formula	space group	case	theory	remark	result
hydroxylated α-Al2O3(0001) surface with 15.3 bridging OH groups per nm²	-	F atom (in F3Sn; bonded to Sn; accepting an H bond from O; one of 3 alike) of reacted SnF4 (split into F3HOSn (with OH from the slab, on O) and F (on Al)), surface coverage 0.73 nm⁻²	r2SCAN ΔSCF on r2SCAN+rVV10 geometries	not checked against measurements; other products may be lower	ΔBE(F 1s) vs. F bonded to Sn in SnF4(g) -3.55 eV; initial-state component of the F 1s binding energy shift with respect to F bound to Sn in gaseous SnF4 -2.47 eV; final-state effect on the F 1s core-electron binding energy shift from F bonded to Sn in gaseous SnF4 -1.08 eV
(110) surface of molybdenum with a 2×1 superstructure of oxygen in threefold hollows at half-monolayer coverage	-	F atom (bonded to 3 Mo of the surface) of adsorbed atomic F, surface coverage 0.89 nm⁻²	r2SCAN ΔSCF on r2SCAN+rVV10 geometries	not checked against measurements	F 1s binding energy shift relative to F bonded to H in gas-phase HF (work function of the adsorbate-free surface added) -4.86 eV; F 1s CLS in the initial-state approximation, relative to F bonded to H in gas-phase HF, after addition of the adsorbate-free slab's work function 0.80 eV; final-state term of ΔBE(F 1s) vs. F bonded to H in gas-phase HF, after adding the work function Φ of the adsorbate-free surface -5.66 eV
bare Rh(111)	-	F atom (bonded to 2 Rh of the surface) of reacted ClF3 (split into Cl (on Rh) and 3 × F (on Rh)), coverage 1.01 per nm²	PBEsol ΔSCF on r2SCAN+rVV10 geometries	not checked against measurements; other products may be lower	F 1s binding energy plus the adsorbate-free surface's work function, minus the mean 1s binding energy of the inequivalent F atoms bonded to Cl in gaseous ClF3 -5.27 eV
rutile SnO2	No. 136	complex of a substitutional fluorine impurity at the oxygen site and a substitutional gallium impurity at the tin site, charge 0, atom: F with 2 Sn at 2.14 to 2.16 Å, 1 Ga at 2.29 Å and 1 O at 2.59 Å, part of the defect	HSE06 ΔSCF on r2SCAN geometries	such values missed their lab check, which had only other elements	F 1s core-level binding energy shift relative to substitutional F on the O site in charge state +1 -0.83 eV